Calculated properties

GGA-PBEsol run on CaCd2As2 (11-20) (space group P-3m1, trigonal), 4.4 Å thick film finished: electron affinity = 3.63 eV
PET-OMat-S (machine-learned potential) run on AlGa5PAs2Sb3 (space group Pm, monoclinic) finished: shear modulus (Hill average) = 33.54 GPa, Young's modulus (Hill average) = 83.00 GPa, highest zone-centre vibration of the computed cell = 337.4 cm⁻¹, energy of mixing from Ga6PAs2Sb3 and Al6PAs2Sb3 in the Pm structure = 8.441 meV/atom, Poisson's ratio (Hill average) = 0.237, Vickers hardness (empirical estimate) = 5.064 GPa
r2SCAN+rVV10 run on GeSiO4 (space group P21/c), Bi substituting for Ge, 1 in 8 (remark: doubtful: it includes the strain energy of another functional's geometry) finished: substitution energy = 5.62 eV
GGA-PBE run on NbWO4 (1 0 0) (space group Cmmm, orthorhombic), 3.5 Å thick film finished: surface energy = 1.25 J/m2
HSE run on K6Cl5Br (space group P2/m), (110) surface, 11.8 Å film finished: electron affinity = 1.75 eV
GGA-PBE run on SnGeSSe (space group Pmc21) finished: mean electron effective mass = 0.31 m_e
GGA-PBEsol run on Hg2Zn3S2Se3 (space group Cm, monoclinic), neutral Hg vacancy (next to 1 S and 3 Se), cell size N_atoms = 30 (remark: doubtful) finished: net spin moment of the cell = 0.193 μB, largest spin moment on one atom = 0.023 μB
GGA-PBE run on YScTa2O8 (space group P2, monoclinic), N dopant on an O site (next to 1 Ta), substituted fraction x = 1/16 finished: substitution energy = 5.30 eV
DFT-LDA run on ordered Sn0.5Ge0.5O2 (0 1 0) (space group Cmmm, orthorhombic), 9.8 Å thick film finished: ionization energy = 7.49 eV
PET-OMAD-S (machine-learned potential) run on Si2CGe (space group P3m1, trigonal) finished: formation energy = 0.30 eV/atom
r²SCAN run on PdAl2 (3 1 1) (space group Fm-3m, cubic), 5.3 Å thick film finished: surface energy = 1.68 J/m2
HSE run on Li2In2SeS3 (space group C2) finished: theoretical widest gap near the Fermi level = 3.062 eV, theoretical gap between filled and empty levels = 3.062 eV